Simulation summary

CsGa6 (space group No. 221) was studied in LDA, where its ΔE_f equals 0.02 eV atom⁻¹.